HSE06 gives single hydrogen atom at an oxygen vacancy site in a-In$_{2}$O$_{3}$ (n = 8 electron-trap sites, E$_{F}$ = E$_{CBM}$) (remark: a learned potential made the glass; not checked against measurements) a percentage of sites whose stable charge state is +1 of 100 %.